crystal	system	theory	remark	Bader atomic charge of the reacting aluminum atom in the transition-state structure [e]	Bader atomic charge of the reacting oxygen atom in the transition-state structure [e]	Bader atomic charge of the reacting chlorine atom in the transition-state structure [e]	Bader atomic charge of the reacting hydrogen atom in the transition-state structure [e]
a-Al₂O₃ with 7.2 OH/nm²	etch step *Al + *OH + HCl(g) → *Al-Cl + H2O(g) (HCl turning OH into H2O), 1.11 nm^2 surface supercell	r2SCAN+rVV10	one patch of a glass that a learned potential made; the saddle covers only a later part of the step; the surface is metastable, as it has a lower form	2.59	-1.33	-0.78	0.62